First-principles data

With r²SCAN+rVV10, we obtain for Na2ZnSiSe4 (I-42m) a formation energy per atom of -0.9 eV atom⁻¹.
Calculations on GeSi11C12 (Pmc2_1) with r²SCAN+rVV10 yield a formation energy per atom of -0.3 eV atom⁻¹.
Calculations on Nb3HC2O (P-3m1) with DFT-r2SCAN yield a formation energy per atom of -1.0 eV atom⁻¹.
Calculations on Ni3Ta7O20 (Cmmm) with DFT-r2SCAN yield a formation energy per atom of -2.7 eV atom⁻¹.
Calculations on NaHgCl3 (Pnma) with r²SCAN+rVV10 yield a formation energy per atom of -1.3 eV atom⁻¹.
With DFT-r2SCAN, we obtain for Ni13Pd3B (R-3m) a formation energy per atom of 0.0 eV atom⁻¹.
With DFT-r2SCAN, we obtain for Sc6N5 (C2/m) a formation energy per atom of -2.0 eV atom⁻¹.
With DFT-r2SCAN, we obtain for ScInO (R-3m) a formation energy per atom of -2.2 eV atom⁻¹.